Calculated properties

* K2NiF4-type Ca2SiO4 (I4/mmm), interstitial Na: the study of a defect (r²SCAN, against HSE06's band edges, with one trapped carrier's self-interaction removed) ΔH$_f$ of the defect at E$_F$ = E$_{VBM}$ + E$_g$/2 in its most favorable growth limit 2.98 eV, interstitial E$_f$ at E$_F$ = E$_g$/2 (elemental chemical potential) 2.89 eV
* Sc$_3$IrO$_6$ (#148), Ir vacancy: the study of a defect (r²SCAN, against HSE06's band edges, with one trapped carrier's self-interaction removed) ΔH$_f$ of the defect at E$_F$ = E$_{VBM}$ + E$_g$/2 in its most favorable growth limit -1.20 eV, mid-gap defect formation energy minimised over sites and allowed chemical potentials -1.20 eV
* Cu$_2$ZnSiTeSe$_3$ (#8), Pd incorporated on the Cu sublattice: the study of a defect (r²SCAN, against HSE06's band edges) ΔH$_f$ of the defect at E$_F$ = E$_{VBM}$ + E$_g$/2 in its most favorable growth limit 1.60 eV
* monoclinic GeP (C2/m), interstitial H: the study of a defect (r²SCAN+rVV10, against HSE06's band edges) ΔH$_f$ of the defect at E$_F$ = E$_{VBM}$ + E$_g$/2 in its most favorable growth limit 1.55 eV
* Pb$_2$MgO$_5$ (#63), Bi incorporated on the Pb sublattice: the study of a defect (r²SCAN, against HSE06's band edges) ΔH$_f$ of the defect at E$_F$ = E$_{VBM}$ + E$_g$/2 in its most favorable growth limit -0.71 eV, mid-gap defect formation energy minimised over sites and allowed chemical potentials -0.71 eV
* Ag2CdGeS4 (Pna21), Co on Ge's site: the study of a defect (r²SCAN, against HSE06's band edges) ΔH$_f$ of the defect at E$_F$ = E$_{VBM}$ + E$_g$/2 in its most favorable growth limit 1.29 eV
* InAsS$_4$ (#82), Ru incorporated on the In sublattice: the study of a defect (r²SCAN+rVV10, against HSE06's band edges) ΔH$_f$ of the defect at E$_F$ = E$_{VBM}$ + E$_g$/2 in its most favorable growth limit 2.41 eV
* ordered Mg$_{0.25}$Hg$_{0.5}$Cd$_{0.25}$Te (#121), Na interstitial defect: the study of a defect (r²SCAN+rVV10, against HSE06's band edges) ΔH$_f$ of the defect at E$_F$ = E$_{VBM}$ + E$_g$/2 in its most favorable growth limit 0.24 eV, interstitial E$_f$ at E$_F$ = E$_g$/2 (elemental chemical potential) -1.31 eV
* Zn2SnSiP4 (I-4), interstitial Ag: the study of a defect (r²SCAN, against HSE06's band edges) ΔH$_f$ of the defect at E$_F$ = E$_{VBM}$ + E$_g$/2 in its most favorable growth limit 2.17 eV, interstitial E$_f$ at E$_F$ = E$_g$/2 (elemental chemical potential) 2.17 eV
* NiSi64 (R-3m), interstitial F: the study of a defect (r²SCAN, against HSE06's band edges) ΔH$_f$ of the defect at E$_F$ = E$_{VBM}$ + E$_g$/2 in its most favorable growth limit 2.23 eV, interstitial E$_f$ at E$_F$ = E$_g$/2 (elemental chemical potential) -2.00 eV
* chalcopyrite MgGeAs$_2$, Ni incorporated on the Ge sublattice: the study of a defect (r²SCAN, against HSE06's band edges) ΔH$_f$ of the defect at E$_F$ = E$_{VBM}$ + E$_g$/2 in its most favorable growth limit 1.94 eV
* ZnInAsSe (#160), Ge incorporated on the As sublattice: the study of a defect (r²SCAN+rVV10, against HSE06's band edges) ΔH$_f$ of the defect at E$_F$ = E$_{VBM}$ + E$_g$/2 in its most favorable growth limit 0.91 eV
* MgMo$_2$O$_7$ (#14), Mg interstitial: the study of a defect (r²SCAN, against HSE06's band edges) ΔH$_f$ of the defect at E$_F$ = E$_{VBM}$ + E$_g$/2 in its most favorable growth limit 1.73 eV, interstitial E$_f$ at E$_F$ = E$_g$/2 (elemental chemical potential) -3.73 eV
* danburite (CaSi$_2$B$_2$O$_8$), As interstitial defect: the study of a defect (r²SCAN, against HSE06's band edges) ΔH$_f$ of the defect at E$_F$ = E$_{VBM}$ + E$_g$/2 in its most favorable growth limit 5.98 eV, interstitial E$_f$ at E$_F$ = E$_g$/2 (elemental chemical potential) 5.98 eV
* ordered PbZr$_{0.625}$Ti$_{0.375}$O$_3$ (#6), K incorporated on the Pb sublattice: the study of a defect (r²SCAN, against HSE06's band edges, with one trapped carrier's self-interaction removed) ΔH$_f$ of the defect at E$_F$ = E$_{VBM}$ + E$_g$/2 in its most favorable growth limit -0.60 eV
* TiSi$_2$O$_6$ (#15), In incorporated on the Ti sublattice: the study of a defect (r²SCAN, against HSE06's band edges, with one trapped carrier's self-interaction removed) ΔH$_f$ of the defect at E$_F$ = E$_{VBM}$ + E$_g$/2 in its most favorable growth limit 1.11 eV, mid-gap defect formation energy minimised over sites and allowed chemical potentials 1.11 eV
* YScO$_3$ (#73), Al interstitial defect: the study of a defect (r²SCAN, against HSE06's band edges, with one trapped carrier's self-interaction removed) ΔH$_f$ of the defect at E$_F$ = E$_{VBM}$ + E$_g$/2 in its most favorable growth limit -0.86 eV, interstitial E$_f$ at E$_F$ = E$_g$/2 (elemental chemical potential) -1.07 eV
* Sc$_2$Se$_3$ (#70), Sb incorporated on the Se sublattice: the study of a defect (r²SCAN, against HSE06's band edges) ΔH$_f$ of the defect at E$_F$ = E$_{VBM}$ + E$_g$/2 in its most favorable growth limit 1.39 eV, mid-gap defect formation energy minimised over sites and allowed chemical potentials 1.39 eV
* Sr6Si2O (P21/c), interstitial Zn: the study of a defect (r²SCAN, against HSE06's band edges) ΔH$_f$ of the defect at E$_F$ = E$_{VBM}$ + E$_g$/2 in its most favorable growth limit 1.09 eV, interstitial E$_f$ at E$_F$ = E$_g$/2 (elemental chemical potential) 0.69 eV
* cubic SrTiO3 (Pm-3m), interstitial H: the study of a defect (r²SCAN, against HSE06's band edges) ΔH$_f$ of the defect at E$_F$ = E$_{VBM}$ + E$_g$/2 in its most favorable growth limit 0.37 eV
* Ca$_3$MgO$_4$ (#65), Te interstitial defect: the study of a defect (r²SCAN, against HSE06's band edges) ΔH$_f$ of the defect at E$_F$ = E$_{VBM}$ + E$_g$/2 in its most favorable growth limit 5.80 eV, interstitial E$_f$ at E$_F$ = E$_g$/2 (elemental chemical potential) 5.80 eV
* SrCa$_2$O$_3$ (#164), Cu interstitial defect: the study of a defect (r²SCAN, against HSE06's band edges) ΔH$_f$ of the defect at E$_F$ = E$_{VBM}$ + E$_g$/2 in its most favorable growth limit 3.65 eV, formation energy of interstitial Cu at mid-gap, referenced to elemental Cu 3.65 eV
* Cu2CdGeSe2S2 (C2), Fe on Ge's site: the study of a defect (r²SCAN, against HSE06's band edges) ΔH$_f$ of the defect at E$_F$ = E$_{VBM}$ + E$_g$/2 in its most favorable growth limit 0.80 eV
* MgAl$_2$GeN$_4$ (#121), C interstitial defect: the study of a defect (r²SCAN, against HSE06's band edges) ΔH$_f$ of the defect at E$_F$ = E$_{VBM}$ + E$_g$/2 in its most favorable growth limit 5.30 eV, interstitial E$_f$ at E$_F$ = E$_g$/2 (elemental chemical potential) 5.22 eV